Calculated properties

Crystal; Space group; Functional; Remark; Excess enthalpy over a mechanical mixture of I4/mmm CsCO and I4/mmm RbCO [meV atom⁻¹]
ordered Cs0.25Rb0.75CO; Amm2, orthorhombic; vdW-DF-C09; doubtful: it includes the strain energy of another functional's geometry; 6.796
ordered Cs0.5Rb0.5CO; Cmcm, orthorhombic; revTPSS; doubtful: it includes the strain energy of another functional's geometry; 6.258